Co₄GaGe₃ (cobalt gallium germanide) (space group R3) by r2SCAN -> mass density 8.88 g/cc, formation energy ΔE_cp relative to the most competing phases 39 meV/atom, E_coh per atom 4.24 eV atom⁻¹, DOS at the Fermi level 0.19 per eV per atom
NiTi7O16 (space group P-4m2) by r2SCAN -> mass density 4.00 g/cc, E_coh per atom 6.43 eV atom⁻¹, DOS at the Fermi level 0.014 per eV per atom